When a Cd5S2Se3(1 0 0) slab (Imm2) (slab thickness = 4.2 Å) is calculated with PET-MAD-S 1.6 (machine-learned potential), the specific surface energy is 0.33 J/m².

When a Sr3Si2As4(0 0 1) slab (C2/c) (slab thickness = 12.4 Å) is calculated with DFT-LDA (remark: doubtful: it includes the strain energy of another functional's geometry), the specific surface energy is 0.57 J/m².

When a RhSbO4(0 1 0) slab (P21/c) (slab thickness = 4.6 Å) is calculated with r2SCAN meta-GGA, the specific surface energy is 1.36 J/m².

When a Zr6Fe7(10-11) slab (R-3m) (slab thickness = 4.2 Å) is calculated with DFT (PBEsol), the specific surface energy is 2.40 J/m².

When an YScCSe(11-20) slab (R3m) (slab thickness = 7.1 Å) is calculated with r2SCAN meta-GGA, the specific surface energy is 1.30 J/m².

When a BaLaAu2Sn2(11-20) slab (P-3m1) (slab thickness = 7.2 Å) is calculated with vdW-DF-C09 (remark: doubtful: it includes the strain energy of another functional's geometry), the specific surface energy is 1.13 J/m².

We ran HSE06 hybrid DFT on a MgCuZn2Se4(1 0 0) slab (I-42m) (slab thickness = 5.6 Å) (remark: doubtful: it includes the strain energy of another functional's geometry) and found that its specific surface energy is 0.85 J/m².

We ran MACE-MPA-0 (machine-learned potential) on an Y4CoAg(0 1 0) slab (C2/c) (slab thickness = 12.1 Å) and found that its specific surface energy is 0.59 J/m².

When the (110) surface of Ru2CoCuAl2 (P4/mmm) (4.1 Å film) is calculated with DFT (PBEsol), the specific surface energy is 2.27 J/m².

When a Cs3AuGe4(0 0 1) slab (Pmmn) (slab thickness = 12.2 Å) is calculated with DFT (PBEsol), the specific surface energy is 0.44 J/m².

We ran SOGGA on a ZrAuGe2(1 0 1) slab (P4/nmm) (slab thickness = 14.4 Å) (remark: doubtful: it includes the strain energy of another functional's geometry) and found that its specific surface energy is 1.58 J/m².

We ran PET-OMat-S (machine-learned potential) on an Ag2Zn3Ga2(1 0 0) slab (C2/m) (slab thickness = 13.0 Å) and found that its specific surface energy is 0.72 J/m².